DFT results

- monoclinic Zn4Se2TeS (space group Pm, monoclinic), 1/1 superlattice: PBEsol average nearest-neighbor distance around Te (CN = 4) 2.574 Å, average nearest-neighbor distance around S (CN = 4) 2.359 Å